DFT results

compound & space group & case & theory & remark & isotropic ¹⁷⁷Hf hyperfine coupling a [MHz] & axial ¹⁷⁷Hf hyperfine coupling b (A∥ = a + 2b) [MHz] \\
\hline
ordered Hf0.5Zr0.5O2 & No. 7 & defect pair of substitutional Al on the Zr site and substitutional Ti on the Hf site, polar orthorhombic phase, Hf and Zr in alternate (001) planes, charge -2, spin 1/2, about C1 symmetry, nucleus: Hf with 7 O at 2.02 to 2.31 Å, 3.78 Å from the atom with the most spin & r²SCAN on HSE06 geometries & hardly checked against measurements for such a metal; the isotropic part lacks core polarization & 2.40 & 0.26 \\
zircon-type HfSiO4 & - & defect pair of substitutional Ti on the Hf site and an O vacancy, charge +1, spin 1/2, about Cs symmetry, nucleus: Hf with 8 O at 2.11 to 2.27 Å, 3.62 Å from the atom with the most spin & HSE & hardly checked against measurements for such a metal; the isotropic part lacks core polarization & 8.40 & 0.42 \\